Simulation summary

r²SCAN on r²SCAN+rVV10 geometries gives one NH3 molecule in non-crystalline GeS2 (guest in the most stable position of one cell, its centre 2.81 Å from the nearest atom of the empty glass, nearest guest–host pair N–Ge at 2.00 Å) (remark: not checked against measurements; a learned potential made the glass; bonds of the glass change) a solution energy (relative to the free gas, negative if bound) of -1.04 eV.

PBEsol on r²SCAN geometries predicts that substitutional Cd in Ir (iridium) (Fm-3m) (remark: not checked against measurements) has a solution energy of Cd relative to bulk Cd of 1.11 eV.

PBEsol on r²SCAN geometries predicts that interstitial Cd in ZrC (zirconium monocarbide) (Fm-3m) (remark: not checked against measurements; it pushes an atom of C off its site) has a solution energy of Cd relative to bulk Cd of 7.57 eV.

PBEsol on r²SCAN geometries gives Sr interstitial in a-AlN (total charge +2, EF halfway between the band edges, sample mean over cells with the metal at each cell's lowest-energy site) (remark: not checked against measurements; a learned potential made the glass; the glass settled further in some cells) a solution energy relative to bulk Sr of -0.43 eV and a solution energy with a gas-phase Sr atom as reference of -2.24 eV.

DFT-r2SCAN gives substitutional Sn in W (tungsten) (Pm-3n) (most stable of the symmetry-inequivalent sites) (remark: not checked against measurements) a solution energy of Sn relative to bulk Sn of 1.60 eV.

DFT-r2SCAN gives interstitial Zn in Ti2N (P42/mnm) (remark: not checked against measurements) a solution energy of Zn relative to bulk Zn of 3.98 eV.

r²SCAN+rVV10 on r²SCAN geometries predicts that Ir interstitial in a-SrTiO3 (total charge -1, EF halfway between the band edges, sample mean over cells with the metal at each cell's lowest-energy site) (remark: not checked against measurements; a learned potential made the glass) has a solution energy relative to bulk Ir of 3.66 eV and a solution energy with a gas-phase Ir atom as reference of -3.91 eV.

RPBE on r²SCAN geometries predicts that a Bi-for-Al substitution in V2AlC (vanadium aluminum carbide) (P6_3/mmc) (remark: not checked against measurements; may not be converged with the cell's size) has a solution energy of Bi relative to bulk Bi and bulk Al of 1.88 eV.

PBE0-D3(BJ) on r²SCAN+rVV10 geometries gives one He atom in non-crystalline SiOₓ of composition x = 1.5 (Si44O66 cell) (guest in the most stable position of one cell, its centre 3.02 Å from the nearest atom of the empty glass, nearest guest–host pair He–O at 3.03 Å) (remark: not checked against measurements; the glass is a bond-switching model) a solution energy (relative to the free gas, negative if bound) of -0.05 eV.

PBEsol on rescaled r²SCAN geometries gives interstitial S in Mo2C (dimolybdenum carbide) (Pbcn) (ground-state site, S source: H2S, by-product: H2) (remark: not checked against measurements; the lowest interstitial has a host atom off its site, which may take a high barrier to reach; in the undisturbed crystal it would dissolve less, bind to vacancies more strongly and perhaps move faster) a solution energy E_sol excluding zero-point energy of 2.95 eV and an energy of solution corrected for zero-point vibrations using r2SCAN frequencies of 2.89 eV.

DD-PBE0 on r²SCAN geometries gives a single interstitial Ge atom in a-SiOCN:H with 11% H (total charge +2, EF halfway between the band edges, sample mean over cells with the metal at each cell's lowest-energy site) (remark: not checked against measurements; the glass is a bond-switching model) a solution energy with a gas-phase Ge atom as reference of -0.41 eV.

RPBE on rescaled r²SCAN geometries predicts that the bound He–vacancy pair, with the vacancy on the Al site, in NiAl (nickel monoaluminide) (Pm-3m) (He coordinated by 7 Al + 7 Ni, with an Ni_Al antisite, including the vacancy formation energy, μ_He from He gas, μ_Al of elemental Al) (remark: not checked against measurements) has a solution energy E_sol excluding zero-point energy of 3.99 eV and an energy of solution corrected for zero-point vibrations using r2SCAN frequencies of 4.08 eV.

PBEsol on rescaled r²SCAN geometries gives interstitial Ar in RuO2 (ruthenium(IV) oxide) (P4_2/mnm) (energetically preferred site, Ar surrounded by 7 O and 1 Ru, off-site Ru host atoms, with respect to gas-phase Ar) (remark: not checked against measurements; run without spin, though r2SCAN would give the crystal moments; the small cell strains the interstitial, raising its energy) a solution energy E_sol excluding zero-point energy of 8.19 eV and an energy of solution corrected for zero-point vibrations using r2SCAN frequencies of 8.25 eV.

RPBE on rescaled r²SCAN geometries gives Br trapped at a vacancy of Ta in TaN (P-62m) (the lowest of the inequivalent Ta sites, Br next to 6 N and 1 Ta, including the vacancy's formation, Br taken from Br2 gas, removed Ta referred to the pure element) (remark: not checked against measurements) a solution energy E_sol excluding zero-point energy of 7.00 eV and an energy of solution corrected for zero-point vibrations using r2SCAN frequencies of 7.02 eV.

DFT-r2SCAN predicts that interstitial In in WN (tungsten mononitride) (Pm-3m) (remark: not checked against measurements; it pushes an atom of W off its site) has a solution energy of In relative to bulk In of 4.40 eV.

PBEsol on r²SCAN geometries gives Ni interstitial in a-Si4O5N2 (total charge +2, EF halfway between the band edges, sample mean over cells with the metal at each cell's lowest-energy site) (remark: not checked against measurements; a learned potential made the glass) a solution energy relative to bulk Ni of 4.29 eV and a solution energy with a gas-phase Ni atom as reference of -1.17 eV.

DFT-r2SCAN gives interstitial Cl in Ti (titanium) (P6_3/mmc) (energetically favored site, chlorine surrounded by 6 Ti, supplied by HCl decomposition giving off H2) (remark: not checked against measurements) a solution energy E_sol excluding zero-point energy of 0.30 eV and a solution energy E_sol including zero-point energy of 0.32 eV.

rev-vdW-DF2 on r²SCAN+rVV10 geometries predicts that one triplet O2 molecule in non-crystalline CaMgSi2O6 (guest in the most stable position of one cell, its centre 2.75 Å from the nearest atom of the empty glass, nearest guest–host pair O–Mg at 2.72 Å) (remark: not checked against measurements; a learned potential made the glass; the search can miss sites where the gas takes an electron or reacts) has a solution energy (relative to the free gas, negative if bound) of -0.22 eV.

optB86b-vdW on r²SCAN geometries gives a Na-for-Ni substitution in Ni3Si (trinickel silicide) (Pm-3m) (remark: not checked against measurements) a solution energy of Na relative to bulk Na and bulk Ni of 2.88 eV.

DFT-r2SCAN gives La on Al's site in Mo3Al (Pm-3n) (remark: not checked against measurements) a solution energy of La relative to bulk La and bulk Al of 5.68 eV.

DFT-r2SCAN predicts that a Nb-for-W substitution in W2C (tungsten semicarbide) (P-31m) (chemical-potential range limited by precipitation of the pure elements or by vacancies forming spontaneously, without other compounds as competing phases) (remark: not checked against measurements) has a heat of solution of bulk niobium at the W-rich limit of -1.13 eV and a heat of solution of bulk niobium at the C-rich limit of -1.18 eV.

DFT-r2SCAN predicts that an extra Mo atom in amorphous sp²-bonded BN (total charge +2, EF halfway between the band edges, sample mean over cells with the metal at each cell's lowest-energy site) (remark: not checked against measurements; the glass is a bond-switching model; the glass settled further in some cells) has a solution energy relative to bulk Mo of 3.16 eV and a solution energy with a gas-phase Mo atom as reference of -2.45 eV.

RPBE on r²SCAN geometries gives an In-for-C substitution in Ta2C (tantalum hemicarbide) (P-3m1) (remark: not checked against measurements) a defect formation energy of dissolved In, carbon chemical potential from diamond, In from its bulk of 9.69 eV.

RPBE on r²SCAN geometries gives interstitial Cr in VN (vanadium mononitride) (P-6m2) (remark: not checked against measurements) a solution energy of Cr relative to bulk Cr of 8.32 eV.